Q: What does r2SCANh give for barium zinc sulfide (BaZn15S16) (P6_3mc)?
A: The average volume per atom is 21 Å³ per atom.